Simulation summary

The etch step (*Si)Ge(OH)3 + H2O(g) → *SiH + Ge(OH)4(g) (H2O breaking the last Ge-Si back bond; once the site has reacted with 2 H2O) on Si0.5Ge0.5(100)(2×1) with two H per dimer (one on each atom) (four-coordinate Ge site, Ge-O = 1.78/1.79/1.80 Å and Ge-Si = 2.39 Å in the initial state, 2.39 Å bond dissociates, 1.22 nm² periodic cell) was studied in HSE06-D3(BJ)//r2SCAN+rVV10 with a CCSD(T) cluster correction (remark: r2SCAN+rVV10 missed its lab check on barriers; a lower path may exist; one random arrangement of the alloy), where its E(TS) − E(adsorbed reactants) equals 2.19 eV and its relative TS energy (separated reactants = 0) equals 1.77 eV. The reaction Al-O-H* + SiMe3(NMe2) → Al-O-SiMe3* + HNMe2 (next cycle's ligand exchange; following O-H* + AlMe3 → O-AlMe2* + CH4 and then O-AlMe2* + H2O → O-AlMe(OH)* + CH4 and then O-AlMe(OH)* + H2O → O-Al(OH)2* + CH4; the grafted Al is bonded to one O and one OH of the surface) on hydroxylated α-cristobalite SiO2(101) (single silanols, 4.9 OH/nm²) (simulation box cross-sectional area: 1.63 nm2) was studied in RPBE//r2SCAN+rVV10 (remark: r2SCAN+rVV10 missed its lab check on barriers; a higher saddle may lie on the way; the barrier may be largely the molecule's release from another site; the saddle covers only a later part of the step; the starting surface has a lower form), where its E(TS) − E(adsorbed reactants) equals 1.22 eV and its relative energy of the TS (separated reactants = 0) equals 1.07 eV. Within HSE06-D3(BJ)//r2SCAN+rVV10 with a ωB97M-V cluster correction, the etch step F(g) → F (on the site's own Si), with the surface's Ge-Si (the named bond) parted (the first reaction of F• near the Si-Ge back bond of (*Ge)2(*SiF)SiF; Ge in place of two of the site's Si neighbours) on Si(100)-(2×1):F with one F on each dimer atom (periodic surface cell, 1.18 nm² in area) (remark: r2SCAN+rVV10 missed its lab check on barriers; a barrierless path may exist; a lower path may exist; another bond may react more easily; semilocal DFT tends to lower or remove radicals' barriers; the etchant has already bound at the start; the path was followed in a higher electronic state; the saddle may be that of another motion) is found to have an E_a from the initial state of the path of 0.29 eV and a transition-state energy vs. reactants at infinite separation of -2.14 eV. Within HSE06-D3(BJ)//r2SCAN+rVV10, the etch step (*Ge)(*GeH)GeF2 + HF(g) → (*GeH)GeF3 + *GeH (HF breaking the Ge-Ge back bond; once the site has reacted with 1 HF) on Ge(110) with a monolayer of H (one on each outermost Ge atom) (simulation box with 1.36 nm² in-plane area) (remark: r2SCAN+rVV10 missed its lab check on barriers; a higher saddle may lie on the way) is found to have an E(TS) − E(adsorbed reactants) of 1.66 eV, a relative TS energy (separated reactants = 0) of 1.31 eV and a reverse barrier of 1.75 eV.